Calculated properties

With r2SCAN, we obtain for Cu6TaNbS8 [P-4m2] an energy separation between the two highest valence bands of 0.00 eV.
Calculations on Mg2SbH [P21/m] with r2SCAN yield an energy separation between the two highest valence bands of 0.25 eV.